compound & space group & system & method & remark & E_surf [J/m^2] \\
\hline
In2GaAsSb2(010) slab & Imm2, No. 44 & 13.5 Å thick & PBEsol & doubtful: it includes the strain energy of another functional's geometry & 0.47 \\